Simulation summary

* Zr2Pd3 (I4/mmm): r2SCAN (remark: metallic, and in good metals electrons carry most of the heat) bulk over shear modulus 3.31, longitudinal sound speed 4.86 km/s, transverse sound speed 2.25 km/s, mean sound speed 2.54 km/s, Debye temperature 289 K, minimum lattice thermal conductivity 0.76 W/(m K)
* Gd3MnGaS7 (P63): r2SCAN bulk over shear modulus 1.71, longitudinal sound speed 4.54 km/s, transverse sound speed 2.60 km/s, mean sound speed 2.89 km/s, Debye temperature 311 K, minimum lattice thermal conductivity 0.71 W/(m K)
* YMoN3 (Cmcm): r2SCAN bulk over shear modulus 2.06, longitudinal sound speed 6.75 km/s, transverse sound speed 3.67 km/s, mean sound speed 4.09 km/s, Debye temperature 511 K, minimum lattice thermal conductivity 1.4 W/(m K)
* YRuRhGe2 (I-4m2): r2SCAN (remark: metallic, and in good metals electrons carry most of the heat) bulk over shear modulus 1.93, longitudinal sound speed 5.48 km/s, transverse sound speed 3.03 km/s, mean sound speed 3.38 km/s, Debye temperature 387 K, minimum lattice thermal conductivity 0.95 W/(m K)
* PtInGa2 (Cmcm): r2SCAN (remark: metallic, and in good metals electrons carry most of the heat) bulk over shear modulus 2.56, longitudinal sound speed 4.01 km/s, transverse sound speed 2.03 km/s, mean sound speed 2.28 km/s, Debye temperature 259 K, minimum lattice thermal conductivity 0.65 W/(m K)
* Sc5MgGa3 (P63/mcm): r2SCAN (remark: metallic, and in good metals electrons carry most of the heat) bulk over shear modulus 1.45, longitudinal sound speed 5.84 km/s, transverse sound speed 3.50 km/s, mean sound speed 3.87 km/s, Debye temperature 425 K, minimum lattice thermal conductivity 0.97 W/(m K)
* Li3Sr3Ni4N4 (Immm): r2SCAN (remark: metallic, and in good metals electrons carry most of the heat) bulk over shear modulus 2.02, longitudinal sound speed 5.54 km/s, transverse sound speed 3.02 km/s, mean sound speed 3.37 km/s, Debye temperature 392 K, minimum lattice thermal conductivity 0.99 W/(m K)
* YRh2Si2 (P4/nmm): r2SCAN (remark: metallic, and in good metals electrons carry most of the heat) bulk over shear modulus 2.84, longitudinal sound speed 5.90 km/s, transverse sound speed 2.89 km/s, mean sound speed 3.24 km/s, Debye temperature 380 K, minimum lattice thermal conductivity 1.0 W/(m K)
* MnCo6P4 (P-6m2): r2SCAN (remark: metallic, and in good metals electrons carry most of the heat) bulk over shear modulus 2.11, longitudinal sound speed 6.98 km/s, transverse sound speed 3.76 km/s, mean sound speed 4.20 km/s, Debye temperature 562 K, minimum lattice thermal conductivity 1.6 W/(m K)
* Mg6Rh2Ag (P-3m1): r2SCAN (remark: metallic, and in good metals electrons carry most of the heat) bulk over shear modulus 2.87, longitudinal sound speed 4.79 km/s, transverse sound speed 2.34 km/s, mean sound speed 2.63 km/s, Debye temperature 303 K, minimum lattice thermal conductivity 0.79 W/(m K)
* BaNiRhAs2 (I-4m2): r2SCAN (remark: metallic, and in good metals electrons carry most of the heat) bulk over shear modulus 3.10, longitudinal sound speed 3.76 km/s, transverse sound speed 1.79 km/s, mean sound speed 2.01 km/s, Debye temperature 217 K, minimum lattice thermal conductivity 0.54 W/(m K)
* cubic TbH2: r2SCAN (remark: metallic, and in good metals electrons carry most of the heat) bulk over shear modulus 1.53, longitudinal sound speed 4.66 km/s, transverse sound speed 2.76 km/s, mean sound speed 3.05 km/s, Debye temperature 398 K, minimum lattice thermal conductivity 1.1 W/(m K)
* La3BiO7 (Cmcm): r2SCAN bulk over shear modulus 1.94, longitudinal sound speed 5.35 km/s, transverse sound speed 2.96 km/s, mean sound speed 3.30 km/s, Debye temperature 392 K, minimum lattice thermal conductivity 1.0 W/(m K)
* PdAgAu2 (P4/mmm): r2SCAN (remark: metallic, and in good metals electrons carry most of the heat) bulk over shear modulus 4.50, longitudinal sound speed 3.56 km/s, transverse sound speed 1.47 km/s, mean sound speed 1.67 km/s, Debye temperature 194 K, minimum lattice thermal conductivity 0.55 W/(m K)
* TiSe3 (P21/m): r²SCAN+rVV10 bulk over shear modulus 1.69, longitudinal sound speed 3.56 km/s, transverse sound speed 2.05 km/s, mean sound speed 2.27 km/s, Debye temperature 243 K, minimum lattice thermal conductivity 0.55 W/(m K)
* YMoRu (Imma): r2SCAN (remark: metallic, and in good metals electrons carry most of the heat) bulk over shear modulus 4.31, longitudinal sound speed 5.02 km/s, transverse sound speed 2.12 km/s, mean sound speed 2.39 km/s, Debye temperature 269 K, minimum lattice thermal conductivity 0.73 W/(m K)
* Ca4Nb2O9 (P21/c): r2SCAN bulk over shear modulus 1.83, longitudinal sound speed 7.28 km/s, transverse sound speed 4.09 km/s, mean sound speed 4.55 km/s, Debye temperature 580 K, minimum lattice thermal conductivity 1.6 W/(m K)
* BaAs2 (Pc): r²SCAN+rVV10 bulk over shear modulus 1.82, longitudinal sound speed 3.50 km/s, transverse sound speed 1.97 km/s, mean sound speed 2.19 km/s, Debye temperature 211 K, minimum lattice thermal conductivity 0.43 W/(m K)
* MgNbIrZn (F-43m): r2SCAN bulk over shear modulus 2.75, longitudinal sound speed 5.00 km/s, transverse sound speed 2.48 km/s, mean sound speed 2.78 km/s, Debye temperature 331 K, minimum lattice thermal conductivity 0.89 W/(m K)
* ZrFe4Si2 (Pnnm): r2SCAN (remark: metallic, and in good metals electrons carry most of the heat) bulk over shear modulus 1.97, longitudinal sound speed 6.17 km/s, transverse sound speed 3.39 km/s, mean sound speed 3.78 km/s, Debye temperature 473 K, minimum lattice thermal conductivity 1.3 W/(m K)
* Si (Cm): r2SCAN bulk over shear modulus 1.72, longitudinal sound speed 8.43 km/s, transverse sound speed 4.82 km/s, mean sound speed 5.36 km/s, Debye temperature 575 K, minimum lattice thermal conductivity 1.3 W/(m K) [observed: Si (Fd-3m): longitudinal speed of sound = 8429 m/s, or 8.429 km/s, transverse speed of sound = 5.34 km/s; Si (phase not stated): Debye temperature = 645 K (low-temperature value)]
* Mg3Ag2Ga2 (Immm): r2SCAN (remark: metallic, and in good metals electrons carry most of the heat) bulk over shear modulus 2.38, longitudinal sound speed 4.30 km/s, transverse sound speed 2.23 km/s, mean sound speed 2.50 km/s, Debye temperature 282 K, minimum lattice thermal conductivity 0.70 W/(m K)
* Fe2Co2NiIrGa2 (P-4m2): r2SCAN (remark: metallic, and in good metals electrons carry most of the heat) bulk over shear modulus 2.26, longitudinal sound speed 5.47 km/s, transverse sound speed 2.89 km/s, mean sound speed 3.23 km/s, Debye temperature 417 K, minimum lattice thermal conductivity 1.2 W/(m K)
* Li2ZnBr4 (Pnma): r2SCAN bulk over shear modulus 1.90, longitudinal sound speed 3.05 km/s, transverse sound speed 1.70 km/s, mean sound speed 1.89 km/s, Debye temperature 193 K, minimum lattice thermal conductivity 0.42 W/(m K)
* SrCa2RhO5 (Immm): r2SCAN bulk over shear modulus 2.06, longitudinal sound speed 6.75 km/s, transverse sound speed 3.67 km/s, mean sound speed 4.09 km/s, Debye temperature 514 K, minimum lattice thermal conductivity 1.4 W/(m K)
* Chevrel-phase PrMo6S8: r2SCAN (remark: metallic, and in good metals electrons carry most of the heat) bulk over shear modulus 1.90, longitudinal sound speed 5.19 km/s, transverse sound speed 2.89 km/s, mean sound speed 3.21 km/s, Debye temperature 361 K, minimum lattice thermal conductivity 0.87 W/(m K)
* CaRh2In2 (P4/mbm): r2SCAN (remark: metallic, and in good metals electrons carry most of the heat) bulk over shear modulus 2.56, longitudinal sound speed 4.59 km/s, transverse sound speed 2.33 km/s, mean sound speed 2.61 km/s, Debye temperature 291 K, minimum lattice thermal conductivity 0.72 W/(m K)
* CaY4Pt5 (P4/mmm): r2SCAN (remark: metallic, and in good metals electrons carry most of the heat) bulk over shear modulus 2.63, longitudinal sound speed 3.82 km/s, transverse sound speed 1.92 km/s, mean sound speed 2.15 km/s, Debye temperature 231 K, minimum lattice thermal conductivity 0.56 W/(m K)
* SrRh6GeAs3 (P-6m2): r2SCAN (remark: metallic, and in good metals electrons carry most of the heat) bulk over shear modulus 2.51, longitudinal sound speed 5.36 km/s, transverse sound speed 2.74 km/s, mean sound speed 3.07 km/s, Debye temperature 364 K, minimum lattice thermal conductivity 0.96 W/(m K)
* WMoS4 (P-3m1): r²SCAN+rVV10 bulk over shear modulus 1.43, longitudinal sound speed 4.28 km/s, transverse sound speed 2.57 km/s, mean sound speed 2.85 km/s, Debye temperature 323 K, minimum lattice thermal conductivity 0.76 W/(m K)
* SnSb3 (R-3m): r²SCAN+rVV10 (remark: metallic, and in good metals electrons carry most of the heat) bulk over shear modulus 1.69, longitudinal sound speed 3.03 km/s, transverse sound speed 1.74 km/s, mean sound speed 1.94 km/s, Debye temperature 186 K, minimum lattice thermal conductivity 0.38 W/(m K)
* Ir2CuZn (C2/m): r2SCAN (remark: metallic, and in good metals electrons carry most of the heat) bulk over shear modulus 2.75, longitudinal sound speed 4.82 km/s, transverse sound speed 2.38 km/s, mean sound speed 2.68 km/s, Debye temperature 335 K, minimum lattice thermal conductivity 0.94 W/(m K)